We ran r2SCAN meta-GGA on Si in Fd-3m (in compression along [111], other stresses relaxed) and found that its Si–Si bond length (most elongated bond, 20% compressive strain) is 2.335 Å, its Si–Si bond length (most elongated bond, 21% compressive strain) is 2.339 Å and its Si–Si bond length (most elongated bond, 22% compressive strain) is 2.344 Å.
We ran r2SCAN meta-GGA on CoSi₂ in Fm-3m (fluorite-type structure, under a constant hydrostatic pressure of 8 GPa, in shear on (001) along [110], other stresses relaxed, stress and strain counted from the hydrostatic state) (remark: past the first instability in r2SCAN) and found that its length of the most stretched Si–Si bond at 14% shear strain is 2.828 Å, its length of the most stretched Si–Si bond at 15.8% shear strain is 2.862 Å, its length of the most stretched Si–Si bond at 16.6% shear strain is 2.878 Å, its length of the most stretched Si–Si bond at 17.5% shear strain is 2.889 Å, its length of the most stretched Si–Si bond at 21% shear strain is 2.922 Å and its length of the most stretched Si–Si bond at 24.5% shear strain is 2.952 Å.